According to r2SCAN+D3(BJ), HfTe2Se (space group P21/m) has a volume of 26.6 Å³/atom.